r²SCAN run on La3AgIn2 (space group P4/mmm, no. 123) finished: per-atom electron population of the occupied La(5d) states = 2.2, occupied La 5d band center relative to the Fermi level = -1.66 eV, per-atom electron population of the occupied La(4f) states = 0.1, occupied La 4f band center relative to the Fermi level = -1.10 eV, per-atom electron population of the occupied Ag(4d) states = 9.7, occupied Ag 4d band center relative to the Fermi level = -4.99 eV
r²SCAN+rVV10 run on Y2SiTe (space group R-3m, no. 166) finished: per-atom electron population of the occupied Te(5p) states = 4.6, occupied Te 5p band center relative to the Fermi level = -3.34 eV
r²SCAN run on Na2Sb2(C2O4)F6 (space group C2/c, no. 15) finished: per-atom electron population of the occupied Sb(5s) states = 1.7, occupied Sb 5s band center relative to the valence band maximum = -5.79 eV, per-atom electron population of the occupied Sb(5p) states = 1.2, occupied Sb 5p band center relative to the valence band maximum = -4.29 eV, per-atom electron population of the occupied C(2p) states = 1.9, occupied C 2p band center relative to the valence band maximum = -6.60 eV
r²SCAN+rVV10 run on C12H11Br2HgN9O (space group P-1) finished: per-atom electron population of the occupied N(2p) states = 3.3, occupied N 2p band center relative to the valence band maximum = -4.04 eV, per-atom electron population of the occupied H(1s) states = 0.6, occupied H 1s band center relative to the valence band maximum = -5.83 eV, per-atom electron population of the occupied Br(4p) states = 5.5, occupied Br 4p band center relative to the valence band maximum = -0.74 eV